[LAK on r²SCAN geometries] non-crystalline InGaZnO4, Ga atom (bonded to 5 O; 3.12 Å from the defect) at an O vacancy holding two H (charge +2; as one H on metal and a hydroxyl; the missing O was bonded to 2 Ga and 1 Zn; nearest metals Ga at 2.0 Å, Zn at 2.1 Å, Ga at 2.5 Å, Ga at 3.1 Å and In at 3.4 Å) (remark: such values missed their lab check; a learned potential made the glass): ⁷¹Ga C_Q = -12.9 MHz